Simulation summary

## B substituting for Si at the Σ5 (310)[001] symmetric tilt grain boundary in fluorite CoSi2, 1.12 solute atoms/nm²
r2SCAN meta-GGA results
remark: a lower structure may exist
minimum B-Co distance: 1.96 Å
minimum B-Si distance: 2.09 Å
Bader charge of the B solute: -0.76 e
change in grain boundary normal expansion with respect to the clean boundary: -0.04 Å